Computed values

Crystal & Symmetry & System & Theory & Remark & Effective activation energy at 300 °C of diffusion by the Co antisite-vacancy pair, formation plus migration [eV] \\
\hline
CoSi2 & Fm-3m & 0.2 at.% excess Si & PBEsol + dilute-defect thermodynamics & the same calculation in r2SCAN missed its lab check on diffusion in compounds; a lower path may exist & 7.43 \\